We ran r²SCAN on V substituting for Ag in Ag2CdSiS4 (Pmn21) (1 in 8) and found that its total spin moment ms of the cell is 3.926 Bohr magnetons and its largest single-site spin moment (m_max) is 2.761 Bohr magnetons. When a neutral S vacancy in MoSTe (P-6m2) (54-atom cell) is calculated with MS-B86bl (remark: doubtful), the total spin moment ms of the cell is 0.258 Bohr magnetons and the largest single-site spin moment (m_max) is 0.096 Bohr magnetons. When a ruthenium atom occupying a titanium lattice site in VNbTi2O8 (Immm, #71) (site fraction 1/8) is calculated with vdW-DF2, the total spin moment ms of the cell is 6 Bohr magnetons and the largest single-site spin moment (m_max) is 1.464 Bohr magnetons. We ran GGA-PBEsol on a zirconium atom occupying an yttrium lattice site (site 1 of 2) in LuY2LaO6 (R3, #146) (site fraction 1/6) and found that its total spin moment ms of the cell is 0.957 Bohr magnetons and its largest single-site spin moment (m_max) is 0.245 Bohr magnetons. We ran BEEF-vdW on an indium atom occupying a strontium lattice site in strontium metatantalate (SrTa2O6) (Pnma, #62) (site fraction 1/4) (remark: doubtful: the moment doesn't fit the electron count, so bands are partly filled on this k-mesh) and found that its total spin moment ms of the cell is 0.838 Bohr magnetons and its largest single-site spin moment (m_max) is 0.370 Bohr magnetons. We ran rVV10 on a tantalum atom occupying a silver lattice site in AgNCO (P21/m, #11) (site fraction 1/8) and found that its total spin moment ms of the cell is 2 Bohr magnetons and its largest single-site spin moment (m_max) is 0.603 Bohr magnetons. We ran r²SCAN on an antimony atom occupying a platinum lattice site in L12 Pt3Mn (site fraction 1/24) (remark: doubtful) and found that its total spin moment ms of the cell is 36.14 Bohr magnetons. When an antimony atom occupying a magnesium lattice site in akimotoite (magnesium metasilicate) (site fraction 1/14) is calculated with TASK, the total spin moment ms of the cell is 0.992 Bohr magnetons and the largest single-site spin moment (m_max) is 0.429 Bohr magnetons. We ran r2SCAN+rVV10 on a neutral silver vacancy in Zn2AgCa2P3 (P63/mmc, #194) (48-atom supercell) (remark: doubtful) and found that its total spin moment ms of the cell is 0.250 Bohr magnetons and its largest single-site spin moment (m_max) is 0.041 Bohr magnetons. We ran SCAN+rVV10 on a gallium atom occupying a silicon lattice site (site 5 of 5) in triclinic CaSi2O5 (site fraction 1/8) and found that its total spin moment ms of the cell is 1 Bohr magnetons and its largest single-site spin moment (m_max) is 0.544 Bohr magnetons. We ran rVV10 on a neutral lead antisite on the iodine site (next to 1 Mn and 2 Pb) in Mn2PbI6 (C2/m, #12) (36-atom supercell) and found that its total spin moment ms of the cell is 39 Bohr magnetons and its largest single-site spin moment (m_max) is 4.526 Bohr magnetons. When Ge substituting for Sb in Al3PAsSb (P3m1) (under +2.4% of biaxial strain in the (0001) plane (on the ordered crystal's own axes), 1 in 4) is calculated with GGA-PBEsol (remark: doubtful: the moment doesn't fit the electron count, so bands are partly filled on this k-mesh), the total spin moment ms of the cell is 0.518 Bohr magnetons and the largest single-site spin moment (m_max) is 0.076 Bohr magnetons.